Computed values

[ωB97M-V/SMD//B3LYP-D4 with no outer waters] aqueous conversion of [Cd(NO3)2(H2O)4] (pentagonal bipyramidal, singlet, ligand bound by 3 O) to [Cd(NO3)2(H2O)3] (pentagonal bipyramidal, singlet, ligand bound by 4 O), balanced by liquid water; ligand, in any protonation state: nitrate (remark: not checked against measurements): ΔG°(25 °C) = -4.2 kJ mol⁻¹
[ωB97X-D3(BJ)] transition state for gas-phase ligand exchange between Pt(CH3)2(CO)2 and BH3 to give PtH(CH3)(CO)2 and BH2CH3, singlet path: forming B–C bond length = 2.15 Å, forming-bond B-C Mayer BO = 0.36
[r2SCAN on r2SCAN+rVV10 geometries] free-standing HfO2 slab (parent phase: monoclinic P21/c, orientation: (-111), cation layers: 5), with 1 HCl taken up on each face per 44 Å² cell (remark: not checked against measurements; sensitive to the arrangement of H): abs. face-to-face vacuum-level offset = 0.00 eV
[PBE0-D3(BJ)/SMD//B3LYP-D4] the aqueous reaction H2O2 + Si(OH)(SiH3)2(OSiH3) → H2O + Si(OH)(SiH3)(OSiH3)2, undissociated molecules at 1 mol/L in pure water, no explicit solvent (remark: checked against only a few measurements): reaction Gibbs energy Δ_rG at 25 °C = -519.6 kJ mol⁻¹